C2H18N8O8P2 (P-1) / HSE06 / computed least direct gap: 6.88 eV / computed band gap with spin-orbit coupling: 6.73 eV
CsUNb2O8 (P-3m1) / HSE06 / computed least direct gap: 3.76 eV